r2SCAN meta-GGA predicts that the (111) surface of Sc3AlO in Pm-3m, #221 (outermost layer Sc3Al, subsurface O) has a vacuum work function of 3.8 eV.

r2SCAN meta-GGA gives the (100) surface of Ta2Ge in Pnma, #62 (outermost layer Ta, subsurface Ta) a vacuum work function of 4.3 eV.

r2SCAN meta-GGA predicts that the (10-10) surface of Eu2Co12P7 in P-6, #174 (outermost layer Co, subsurface P and Eu) has a vacuum work function of 3.3 eV.

r2SCAN meta-GGA predicts that the (10-11) surface of Y4PdAg2Ga in R-3m (ending in Pd over Y) has a vacuum work function of 3.2 eV.

r2SCAN meta-GGA predicts that the (100) surface of BaCuSi in P2_13, #198 (outermost layer Cu, subsurface Ba) has a vacuum work function of 2.9 eV.

r2SCAN meta-GGA predicts that the (100) surface of Zr4GeSi in P4/mcc, #124 (outermost layer Zr, subsurface Zr and Si) has a vacuum work function of 3.4 eV.

r2SCAN meta-GGA gives the (111) surface of LaCu13 in Fm-3c (ending in half a plane of Cu over La) a vacuum work function of 3.6 eV.

r2SCAN meta-GGA predicts that the (100) surface of half-Heusler HfRhSb (outermost layer a half layer of Rh, subsurface HfSb) has a vacuum work function of 3.6 eV.

r2SCAN meta-GGA gives the (110) surface of Ta5Ni4P4 in I4/m (ending in Ni over Ta) a vacuum work function of 4.1 eV.

r2SCAN meta-GGA predicts that the (010) surface of Ga3Al in Cmmm (ending in half a plane of GaAl over 2 Ga) has a vacuum work function of 4.3 eV.

r2SCAN meta-GGA predicts that the (100) surface of Y4PdPt3 in Pm, #6 (outermost layer YPt, subsurface YPt, Y and Pd) has a vacuum work function of 3.2 eV.

r2SCAN meta-GGA gives the (10-10) surface of HfMnGe in P-62m, #189 (outermost layer Hf, subsurface Ge) a vacuum work function of 3.7 eV.

r2SCAN meta-GGA gives the (0001) surface of Y3Mg3Ir2Pd in P-62m, #189 (outermost layer Mg3Ir2, subsurface Y3Pd) a vacuum work function of 3.6 eV.

r2SCAN meta-GGA gives the (10-10) surface of LaAuIn in P-62m, #189 (outermost layer La, subsurface Au) a vacuum work function of 3.0 eV.

r2SCAN meta-GGA predicts that the (100) surface of Gd3CoNi in C2/m, #12 (outermost layer Ni, subsurface Gd) has a vacuum work function of 3.6 eV.

r2SCAN meta-GGA gives the (110) surface of Nb5Pd4P4 in I4/m, #87 (outermost layer a half layer of Pd, subsurface Pd) a vacuum work function of 4.1 eV.

r2SCAN meta-GGA predicts that the (001) surface of YMnRuSi2 in I-4m2, #119 (outermost layer Y, subsurface Si) has a vacuum work function of 2.9 eV.

r2SCAN meta-GGA gives the (10-10) surface of TlMo3Se3 in P6_3/m, #176 (outermost layer Se, subsurface Tl) a vacuum work function of 3.8 eV.

r2SCAN meta-GGA gives the (100) surface of Lu2Cr2C3 in C2/m (ending in Lu over Cr) a vacuum work function of 3.7 eV.

r2SCAN meta-GGA predicts that the (0001) surface of Zr6RuTe2 in P-62m, #189 (outermost layer Zr3Ru, subsurface Zr3Te2) has a vacuum work function of 3.6 eV.

r2SCAN meta-GGA gives the (010) surface of ScTi2N in Cmmm (ending in Ti over ScN) a vacuum work function of 3.4 eV.

r2SCAN meta-GGA gives the (11-23) surface of Ti9O2N4 in P-3c1 (ending in half a plane of O2N4 over 9 Ti) a vacuum work function of 3.9 eV.

r2SCAN meta-GGA predicts that the (110) surface of L12 Pd3Sn in Pm-3m (ending in PdSn over 2 Pd) has a vacuum work function of 4.5 eV.

r2SCAN meta-GGA gives the (01-12) surface of LaRh3 in R-3m (ending in 3 Rh over La) a vacuum work function of 3.7 eV.